Formula	Space group	Case	Functional	Remark	Result
BiSbS₃	Pnma	-	HSE06+D3	-	computed least direct gap 1.79 eV; density 6.08 g/cm³; energy above competing phases 5 meV/atom
silver metasilicate	P2₁2₁2₁	temperature: 300, mass of: Si, mass: 72.6	Boltzmann equation in r2SCAN, with Si's mass set to 72.6	-	mean lattice thermal conductivity at 300 K by the Boltzmann equation in r2SCAN, with one element's mass changed 1.42 W/(m K); lattice thermal conductivity in its best direction at 300 K by the Boltzmann equation in r2SCAN, with one element's mass changed 1.74 W/(m K); lattice thermal conductivity in its worst direction at 300 K by the Boltzmann equation in r2SCAN, with one element's mass changed 1.12 W/(m K); ratio of the best direction's lattice thermal conductivity to the worst's at 300 K by the Boltzmann equation in r2SCAN, with one element's mass changed 1.56; mean lattice thermal conductivity with one isotope of each element at 300 K by the Boltzmann equation in r2SCAN, with one element's mass changed 1.43 W/(m K); mean width of the phonons, as a share of their frequency, at 300 K by the Boltzmann equation in r2SCAN, with one element's mass changed 4.11 %
La₄Cu₃O₄S₄	I4̄2m	-	r²SCAN	-	magnetic moment 0.00 μB/atom
SrCu₃Ru₄O₁₂	Im3̄	(110) facet	r²SCAN	-	surface energy 1.48 J/m2
Ti₂Si₂O₇	C2/m	-	harmonic phonons in HSE06 (with PBEsol+U's Born charges)	-	mean phonon frequency by HSE06 482 cm⁻¹; zero-point energy by HSE06 89.6 meV per atom; lowest phonon among the waves that double the cell (negative if imaginary) by HSE06 93 cm⁻¹; top of the phonon spectrum by HSE06 1248 cm⁻¹; root-mean-square displacement of Ti along one axis at 0 K by HSE06 0.0392 Å; mean force constant of Ti by HSE06 282 N/m
Ba₂Mg₂CuP₃	P6₃/mmc	-	r2SCAN+rVV10	-	formation energy -1.04 eV/atom
Na₃Ta₁₂O₃₁	Pm	-	r²SCAN	-	contrast of the reflectance between polarisations at 633 nm 1 points; mean ε2 of the transitions between bands from 800 to 2500 nm 0.0; mean absorption of a small sphere in water from 700 to 1350 nm 0.292 μm² per μm³; mean absorption of a small sphere in water from 400 to 700 nm 0.2 μm² per μm³
Ag2GaAlSe4	I-4	-	strained cells' stresses (r2SCAN)	-	longitudinal modulus, as AMSET was given it 81 GPa
CoNiSi₄	R3̄m	-	r²SCAN	-	formation energy -0.42 eV/atom
BiMn₂O₆	P3̄1m	-	r2SCAN+U	without scattering by spins	lattice thermal conductivity along a at 300 K by the Boltzmann equation in r2SCAN+U 9.27 W/(m K); lattice thermal conductivity along b at 300 K by the Boltzmann equation in r2SCAN+U 9.27 W/(m K); lattice thermal conductivity along c at 300 K by the Boltzmann equation in r2SCAN+U 5.65 W/(m K); lattice thermal conductivity in its best direction at 300 K by the Boltzmann equation in r2SCAN+U 9.27 W/(m K); mean lattice thermal conductivity with one isotope of each element at 300 K by the Boltzmann equation in r2SCAN+U 8.08 W/(m K)
MgBeTe₂	I4̄2d	-	PBE0	-	computed band gap 3.51 eV
In₂Te₂Se	Cc	-	r2SCAN+rVV10	-	lattice thermal conductivity in its best direction at 300 K by the Boltzmann equation in r2SCAN 2.22 W/(m K)
LiSc₃S₄	C2/m	spin-orbit: if heavy	linear response in r2SCAN	-	electron-phonon coupling λ 0.36
Cs4Pt3Hg10	I4/mmm	(001) surface	r²SCAN	-	surface energy 0.12 J/m2
Ba3Hf2O7	I4/mmm	-	r2SCAN, quasi-harmonic to first order	-	mean linear thermal expansion at 300 K by r2SCAN 8.0 10⁻⁶/K; mean linear thermal expansion from 300 to 1000 K by r2SCAN 8.9 10⁻⁶/K; mean Grüneisen parameter at 300 K by r2SCAN 1.43; thermal pressure coefficient at 300 K by r2SCAN 3.17 MPa/K; thermal expansion along a at 300 K by r2SCAN 6.7 10⁻⁶/K; thermal expansion along b at 300 K by r2SCAN 6.7 10⁻⁶/K
MgHgSi₂P₄	I4̄	-	BSE on r2SCAN	-	linear dichroism of the P K edge 0.07 Mb; depth of the P K edge's first peak under the conduction band by the Bethe-Salpeter equation -0.4 eV